First-principles data

[r2SCAN] Mo (molybdenum) (Im-3m), Ta_Mo-C_i pair, 108-site cell, d_pair = 2.22 Å, 4 host neighbors in common, CN(C–Mo) = 5: change in the relaxation volume on pairing = 0.0 Å³, largest displacement of a host atom = 0.37 Å, Bader charge of Ta = 0.82 e, shortest Ta-Mo distance = 2.77 Å, displacement of Ta off the lattice site = 0.05 Å, Bader charge of C = -1.55 e